DFT results

wurtzite ZnO was studied in vdW-DF3-opt2, where its a equals 3.249 Å and its lattice constant c equals 5.254 Å. When ZnO (P63mc) is measured, a = 3.25, c = 5.206 Å.